Q: What does r²SCAN give for a (110)-oriented TiTa2NbC4 surface (P4mm, #99) (4.4 Å film) (remark: doubtful)?
A: The work function is 3.29 eV.

Q: What does HSE06+D3(BJ) give for HfZrVTe6 (Cm, #8) (remark: doubtful: it includes the strain energy of another functional's geometry)?
A: The formation enthalpy is -0.80 eV atom⁻¹.

Task: estimate the PBEsol result for Cl substituting for N (next to 3 Mo and 3 Ru) in Mo2CrRuN4 (P-3m1) (1 in 16).
Answer: energy of substitution 2.50 eV

Task: estimate the OFR2 result for Ag3Pd3Cd2 (Fmmm, #69) (remark: doubtful: it includes the strain energy of another functional's geometry).
Answer: formation enthalpy -0.23 eV atom⁻¹